compound; system; method; remark; average ICOHP of the intact O–Y back bonds after modification for a lifted surface O atom bonded to 2 added H [eV]
initially bare bixbyite Y2O3(111) surface at an adsorbed HCl coverage of 9.3 nm⁻²; 1.94 nm² cell; r2SCAN+rVV10; "a rebuilt layer, which a real surface needn't reach; from a provisional projection"; -2.82